Simulation summary

MACE-MPA-0 (machine-learned potential) gives O₉Pb₂SnTi₃ (Cmmm, no. 65) a volume of 12 Å³/atom.
PBEsol+DMFT gives MnFeCo6 (Pmmm) a largest lasting moment of a d shell in the paramagnet of 1.185 μB, a largest instantaneous moment of a d shell of 2.381 μB and a mass enhancement of the quasiparticles of 2.037.
GGA-PBEsol predicts that MgMnNi₆ (P6̄m2, no. 187) has a net moment of 0.7 μB/atom.
MACE-MPA-0 (machine-learned potential) predicts that Ba3ZnTaNbO9 (P3m1) has a shear modulus (Hill average) of 58.26 GPa, a Young's modulus (Hill average) of 152.0 GPa, an elastic constant C11 of 220.9 GPa, an elastic constant C12 of 87.57 GPa, an elastic constant C13 of 76.49 GPa and an elastic constant C33 of 240.6 GPa.
rev-vdW-DF2 predicts that Ru3Ni3Ge2Si2 (Cm) has a computed band gap of 0.0 eV.
HSE06 hybrid DFT gives In₂SeTe (Fmmm, no. 69) a mean electron mass of 0.49 m_e.
AM05 predicts that In4NSb3 (I-42m) has an energy of formation of 0.0 eV/atom.
PET-OMat-S (machine-learned potential) predicts that AgCo₃Cu₄ (Cm, no. 8) (remark: without LO-TO splitting) has a top optical phonon of 268 cm-1.
GGA-PBEsol gives Bi₂Mn₆P (P6̄2m, no. 189) ((0001)-layered antiferromagnetic order) a computed band gap of 0.0 eV.
TPSS gives AlAuB₂V₄ (P6̄m2, no. 187) (using the V₄AuAlC₂ cell parameters) a density of states within about 0.2 eV of the Fermi level of 0.440 states/eV per atom.
r2SCAN meta-GGA gives LaO₆Sn₂Ta (R3̄, no. 148) a hole mass (harmonic mean over directions) of 0.702 m_e, a shear modulus (Hill average) of 29.72 GPa, a Young's modulus (Hill average) of 78.30 GPa, an elastic constant C11 of 118.8 GPa and an elastic constant C12 of 90.88 GPa.
PET-OMat-S (machine-learned potential) gives Cr5Re2 (I4/mmm) a volume of 13 Å³/atom.
DFT-LDA predicts that AlB2-type B₂Pu (under uniaxial strain of +3% in the [0001] direction) (remark: not the ground state) has a computed band gap of 0.0 eV.
rev-vdW-DF2 predicts that As₂Bi₄Se₃ (P3̄m1, no. 164) (under uniaxial strain of -0.75% in the [11̄00] direction) has an energy relative to the unstrained cell of 0.366 meV/atom and a uniaxial stress, positive in tension of -0.542 GPa.
r2SCAN meta-GGA predicts that Br₆CsOs (R3̄m, no. 166) (P = 1 GPa) has a net moment of 0.4 μB/atom.
GGA-PBEsol predicts that Al₃Cu₈ (C2/m, no. 12) has an energy of formation of -0.2 eV/atom.
MACE-MPA-0 (machine-learned potential) gives In₂MgPd₄Sm (R3̄m, no. 166) an elastic constant C44 of 17.73 GPa, a Poisson's ratio (Hill average) of 0.392, a longitudinal speed of sound in a polycrystal of 3.620 km/s, a transverse speed of sound in a polycrystal of 1.525 km/s and an elastic Debye temperature of 193.2 K.
GGA-PBEsol predicts that Pt2CuAl (P4/mmm) has an energy of formation of -0.7 eV/atom.
GGA-PBEsol gives BiPt₈Sc₂ (P4/mmm, no. 123) a density of states within about 0.4 eV of the Fermi level of 0.444 states/eV per atom.
PET-OMat-S (machine-learned potential) gives MnPd₄Ti₃ (P4/mmm, no. 123) (under biaxial strain of -2.4% in the (001) plane) an energy relative to the unstrained cell of 6.098 meV/atom and a mean in-plane stress, positive in tension of -2.430 GPa.
GGA-PBEsol gives LuIn4 (P21/m) a lowest optical phonon at the zone centre (negative if imaginary) of 20.97 cm⁻¹.
vdW-DF-cx gives AsBOV (P4/nmm, no. 129) (remark: doubtful: it includes the strain energy of another functional's geometry) an energy of formation of -0.4 eV/atom.
HSE06 hybrid DFT predicts that GeLuNO₂ (Imma, no. 74) has a computed band gap of 2.9 eV.
r2SCAN meta-GGA gives Ni2CuIn2 (P-3m1) (-3% biaxial strain in the (0001) plane) a density of states within about 0.2 eV of the Fermi level of 0.554 states/eV per atom, an energy relative to the unstrained cell of 19.08 meV/atom and a mean in-plane stress, positive in tension of -6.073 GPa.